At the r²SCAN+rVV10 level, Pt2Se (P-4m2) shows a magnetic moment of 0.00 μB per atom.
According to PET-MAD, harmonic, on a structure that the potential relaxed and DFT didn't, Nb2PdSn2 (Pbcm) has a lowest optical phonon at Γ (negative if imaginary) by a learned potential of 19 cm⁻¹, a highest phonon at Γ without the LO shift by a learned potential of 262 cm⁻¹, a lowest phonon among the waves that double the cell (negative if imaginary) by a learned potential of 8 cm⁻¹, a most imaginary phonon (negative, or 0 if there is none) by a learned potential of 0 cm⁻¹, a top of the phonon spectrum by a learned potential of 262 cm⁻¹ and a mean phonon frequency by a learned potential of 140 cm⁻¹.